DFT results

When ScAg2Zn (No. 225) is calculated with optB88-vdW, the formation energy is -0.30 eV per atom. We ran optB86b-vdW on ordered AlAs0.8Sb0.2 (No. 160) (remark: doubtful: it includes the strain energy of another functional's geometry) and found that its formation energy is -0.40 eV per atom.